According to r2SCAN+rVV10, C3H4N8O4 (P-1) has a calculated energy gap of 3.16 eV. According to HSE06 hybrid DFT, ThGeN (P21/m) has a calculated energy gap of 0.00 eV. At the r2SCAN meta-GGA level, V2MnCoIr2Al2 (P-4m2) shows a calculated energy gap of 0.00 eV. At the r2SCAN meta-GGA level, YCuAg (C2/m) shows a calculated energy gap of 0.00 eV. According to r2SCAN meta-GGA, Mg2Ge (P4/nmm) has a calculated energy gap of 0.00 eV. As measured, Mg2Ge (Fm-3m) has a band gap of 0.55 eV (polycrystal, thermal gap, extrapolated to 0 K). According to r2SCAN meta-GGA, ScCuGa (P6_3/mmc) has a calculated energy gap of 0.00 eV. According to HSE06 hybrid DFT, KVO2(IO3)2 (P2_1/c) has a calculated energy gap of 4.19 eV. According to HSE06 hybrid DFT, Rb3Ho2YSe6 (C2/m) (remark: 4f levels left out) has a calculated energy gap of 2.74 eV. According to r2SCAN meta-GGA, LiLuCu2F8 (I422) has a calculated energy gap of 2.22 eV. At the HSE06 hybrid DFT level, Cu2Mn(AsO4)2 (P-1) shows a calculated energy gap of 2.76 eV. At the GW (G0W0 from r2SCAN) level, BaSrMgP2 (Cmc2_1) shows a calculated energy gap of 1.99 eV. According to HSE06 hybrid DFT, AcMnAsO6 (P312) has a calculated energy gap of 4.26 eV.